DFT results

## AgGaCl3Br (P1)
DFT-HSE06 results
remark: doubtful: two programs disagree under PBEsol
lattice constant a: 6.243 Å
lattice constant b: 6.160 Å

## ordered In0.25Al0.75As0.5Sb0.5 (#160)
PET-OMAD-S (machine-learned potential) results
elastic constant C44: 24.86 GPa
Poisson's ratio (Hill average): 0.276
Vickers hardness (empirical estimate): 4.273 GPa
longitudinal speed of sound in a polycrystal: 4.521 km/s
transverse speed of sound in a polycrystal: 2.514 km/s
elastic Debye temperature: 276.8 K

## ordered SnS0.5Te1.5 (#164)
LDA+SOC results
density of states within about 0.4 eV of the Fermi level: 0.536 states/eV per atom

## LaCoAl5 (#123), at 1.5 GPa
N12-SX results
theoretical band gap: 0.0 eV

## Pt2Cu2InSn (#107)
DFT (LDA) results
density of states within about 0.2 eV of the Fermi level: 0.357 states/eV per atom

## Fe2Ni2Al (R-3m)
HISS results
magnetic moment: 1.5 μB/atom

## YSc2InN4 (#25)
DFT-PBEsol results
electron effective mass: 0.26 m_e

## AgGa2PSe2 (#119)
DFT (LDA) results
remark: doubtful: it includes the strain energy of another functional's geometry
formation energy: -0.3 eV/atom

## ordered Ga1.5Al0.5PN (#38)
DFT-r2SCAN results
formation energy: -0.5 eV/atom

## CaCu2Sn (#123)
DFT-r2SCAN results
density of states within about 0.2 eV of the Fermi level: 0.403 states/eV per atom
mean Fermi velocity: 8.308 10⁵ m/s
Drude plasma energy (mean over directions): 7.226 eV
Drude plasma energy (in the basal plane): 5.855 eV
Drude plasma energy (along c): 9.385 eV
resistivity times mean free path, ρλ (mean over directions): 9.392 10⁻¹⁶ Ω m²

## Au2AgZn (#123)
DFT-r2SCAN results
lowest optical phonon at the zone centre (negative if imaginary): 59.28 cm⁻¹

## Al3BN3P (#156)
DFT-PBEsol results
remark: without LO-TO splitting
highest zone-center phonon: 911 cm-1